First-principles data

According to r²SCAN shifted to the HSE06 gap, Sr3GaN3 in R3m, #160 has a refractive index at long wavelengths of 2.29, an electronic permittivity of 5.24, a refractive index at 589 nm of 2.51, a birefringence at long wavelengths of 0.253, a birefringence at 589 nm of 0.411 and an onset of direct absorption at 1 per μm of 2.27 eV.

According to r²SCAN shifted to the HSE06 gap, FrBa2Zn2F9 in R3m, #160 has a refractive index at long wavelengths of 1.58, an electronic permittivity of 2.50, a refractive index at 589 nm of 1.59, a birefringence at long wavelengths of 0.001, a birefringence at 589 nm of 0.001 and a Abbe number of 86.

According to r²SCAN+U shifted to the HSE06 gap, Cs2TlFeO4 in I-4, #82 has a refractive index at long wavelengths of 1.99, an electronic permittivity of 3.96, a refractive index at 589 nm of 2.11, a birefringence at long wavelengths of 0.077, a birefringence at 589 nm of 0.076 and a Abbe number of 8.4.

According to r²SCAN+rVV10 shifted to the HSE06 gap, Sr3CeTh2P6 in C2/m, #12 has a refractive index at long wavelengths of 3.33, an electronic permittivity of 11.1, a refractive index at 589 nm of 2.94, a birefringence at long wavelengths of 0.316, a birefringence at 589 nm of 0.010 and an onset of direct absorption at 1 per μm of 1.41 eV.